interstitial hydrogen near the Si(001)/SiO2 interface (model 2), 1.1 Å into the Si from interface 1, bonded to 2 Si at charge +1, bonded to 1 Si at charge -1 | HSE06 hybrid DFT (remark: one site in one model; this method missed its lab check) | isotropic 29Si hyperfine parameter at the most spin-polarized atom in charge state 0: -176.3 MHz
dissociative electron attachment to gas-phase TaCl4(OSiH3) yielding Cl⁻ and TaCl3(OSiH3) | CCSD(T)//ωB97X-D3(BJ) (remark: not checked against measurements) | Eth (thermochemical, 0 K): 0.33 eV